{"formula": "trigonal ZrAlMo4N6", "sg": "P-3m1, trigonal", "xc": "SevenNet-0 (machine-learned potential)", "bulk elastic modulus [GPa]": 342}